Task: estimate the r2SCAN result for an O atom (bonded to 2 Ga and 1 Zn; 3.84 Å from the defect) at an O vacancy (charge +2; the missing O was bonded to 4 Zn; nearest metals Zn at 2.2 Å, Zn at 2.6 Å, Zn at 3.0 Å, Ga at 3.1 Å and Zn at 3.2 Å) in amorphous Ga-Zn oxide (Ga:Zn = 1:2) (remark: such values missed their lab check; a learned potential made the glass).
Answer: ¹⁷O QCC (C_Q) 5.19 MHz and asymmetry parameter η of the electric field gradient tensor 0.23

Task: estimate the RPBE//PBE0-D3(BJ) result for the gas-phase reaction Ru(acac)3 → Ru(CH3C(O)CHCO)(acac)2 + CH3 (acac: acetylacetonate) (remark: not checked against measurements).
Answer: reaction enthalpy at 298 K 209.0 kJ mol⁻¹

Q: What does ωB97M(2)//PBE0-D3(BJ) give for the gas-phase reaction ZnEt2(PMe3) → ZnEt2 + PMe3 (remark: not checked against measurements)?
A: The bond dissociation enthalpy, ΔH_298 is 32.4 kJ mol⁻¹.

Q: What does r2SCAN on r2SCAN+rVV10 geometries give for one HF molecule in a-SiCN:H (39 at.% H, Si36N22C28H54) (energetically preferred site in one glass model, centered 1.75 Å from the nearest atom of the unperturbed network, closest approach H–N at 1.49 Å) (remark: not checked against measurements; the glass is a bond-switching model; for the intact gas, which may also react with the glass)?
A: The ΔE_sol (free gas → dissolved state, negative if exothermic) is -0.66 eV.

Task: estimate the r2SCAN+rVV10 result for the reaction Hf(NMe2)4 → HfC8H24N4(H)* (in which the surface's O-H bond parts, with what it took from the surface in brackets; Hf(NMe2)4 = tetrakis(dimethylamido)hafnium) at a full inhibitor layer of chlorotrimethylsilane (bound by SiMe3Cl + H* → SiC3H9* + HCl; 2.5 per nm²) on amorphous HfO2 film surface with an areal OH density of 6.7/nm² (cell footprint 1.19 nm²) (remark: not checked against measurements; a product has no bond to the surface, and might desorb; one patch of a glass that a learned potential made).
Answer: ΔEr for forming the adsorbed products from the non-interacting reactants -0.75 eV

Task: estimate the transition-state theory on HSE06-D3(BJ)//r2SCAN+rVV10 result for the reaction C2H3O2* + H2 → AcOH + H* at a full inhibitor layer of acetic acid (bound by AcOH + OH* → C2H3O2* + H2O; 0.7 per nm²) on methylated amorphous SiO2 with 2.8 × 10¹⁴ Si-CH3/cm² and 1.4 × 10¹⁴ OH/cm² (SiOCH model) (1.45 nm² supercell, gas pressure 10 Pa) (remark: r2SCAN+rVV10 missed its lab check on layers' densities and losses; one patch of a glass that a learned potential made; the slab may have a lower form).
Answer: log₁₀ of the net reaction rate per surface site (s⁻¹) at 150 °C, side reactions ignored -15.0, log₁₀ of the net reaction rate per surface site (s⁻¹) at 250 °C, side reactions ignored -11.7, log₁₀ of the net reaction rate per surface site (s⁻¹) at 350 °C, side reactions ignored -9.5 and log₁₀ of the net reaction rate per surface site (s⁻¹) at 450 °C, side reactions ignored -7.9

Task: estimate the rev-vdW-DF2 result for Ru(MeCp)2 adsorbed on Ru(0001).
Answer: nearest-neighbour C_ads–Ru_surf distance 2.31 angstrom, nearest-neighbour H_ads–Ru_surf distance 1.93 angstrom, d_max(Ru-C) within the adsorbate 2.22 angstrom, r_max(C–C), adsorbate-internal bonds 1.50 angstrom and d(C–H) in the adsorbate 1.16 angstrom

Q: What does HSE06 on r2SCAN geometries give for an extra Na atom in amorphous silicon oxycarbide with 9% C and no H (Fermi level at mid-gap) (remark: not checked against measurements; the glass is a bond-switching model)?
A: The thermodynamically stable charge state is 1 e.

Task: estimate the LDA result for polar orthorhombic (Pca21) HfO2 with Ce on 6.25% of the cation sites (-3% biaxially strained (001) film, disorder represented by a single Hf30Ce2O64 SQS, concerted polarization flip via Pbcm as the oxygens pass between cations from one side of their plane to the other) (remark: the same calculation in r2SCAN+rVV10 missed its lab check; real films switch at far lower fields).
Answer: Ec (intrinsic, max. path slope, forward) 21.1 MV/cm and backward-switching intrinsic Ec, from the steepest gradient of the energy–polarization path 21.0 MV/cm

Q: What does transition-state theory on r2SCAN+rVV10 give for the reaction C6H5S* + H2O → PhSH + OH* at a full inhibitor layer of benzenethiol (bound by PhSH + NH2* → C6H5S* + NH3; 3.4 per nm²) on amorphous Si3N4 surface with 4.3 NH2 nm⁻² and 4.3 NH nm⁻² (1.16 nm² supercell, gas pressure 10 Pa) (remark: this method missed its lab check on layers' densities and losses; its edge-sharing tetrahedra may be unusually reactive; one patch of a glass that a learned potential made; the slab has a lower form)?
A: The log10(k_des/s⁻¹) of the gaseous product at 250 °C is 12.1 and the log10 of the fraction of impinging molecules that react at 250 °C is -12.0.

Q: What does LDA give for a parallel bilayer of SnS2 in AbC CaB stacking (stacking listed bottom to top, anions in uppercase) (remark: not checked against measurements)?
A: The ΔE relative to AbC AbC stacking is 79.58 meV per unit cell and the interlayer distance between facing atomic planes is 3.630 angstrom.

Task: estimate the r2SCAN with HSE06 band edges result for a Ni_i center in rhombohedral aluminium fluoride (under the most favourable growth conditions for the dopant, Δμ_Ni = 0 eV relative to the elemental phase) (remark: a lower state may be missing; an unsure finite-size correction; not checked against measurements).
Answer: E_f(q = +4, EF = E_VBM) -6.27 eV, E_f(q = +3, EF = E_VBM) -7.03 eV and E_f(q = +2, EF = E_VBM) -7.20 eV

Task: estimate the scalar-relativistic r2SCAN result for a neutral Br atom interacting with a neutral Cs atom in vacuum (for the lowest state found, signed by the polarity of the cesium end).
Answer: electric dipole moment at an internuclear distance of 0.3 Å -1.98 D, electric dipole moment at an internuclear distance of 0.35 Å -2.63 D, electric dipole moment at an internuclear distance of 0.4 Å -1.05 D, electric dipole moment at an internuclear distance of 0.45 Å -1.98 D, electric dipole moment at an internuclear distance of 0.5 Å 0.19 D and electric dipole moment at an internuclear distance of 0.6 Å -0.45 D

Task: estimate the RPA+rSE@PBEsol//r2SCAN+rVV10 result for TiCl4 adsorbate on dimerized Si0.5Ge0.5(100), 2×1 reconstruction, every dimer atom carrying exactly one H (molecular adsorption, coverage 0.82 nm⁻²) (remark: not checked against measurements; one random arrangement of the alloy).
Answer: energy of adsorption, negative when adsorption is favorable -0.54 eV

Task: estimate the r2SCAN result for LaAl in Cmcm (r2SCAN structure, axes c < b < a).
Answer: ballistic-limit conductance per cross-sectional area, current crossing the (111) plane 0.233 ×10¹⁵ S/m²

Q: What does r2SCAN+rVV10 give for polar orthorhombic (Pca21) Hf0.5Zr0.5O2 with Ti on 6.25% of the cation sites ((001) layer biaxially strained by -1%, one Hf15Zr15Ti2O64 quasirandom cell, no configurational averaging)?
A: The crystal density is 8.185 g/cm^3 and the effective polar phonon frequency ω_eff is 310 cm⁻¹.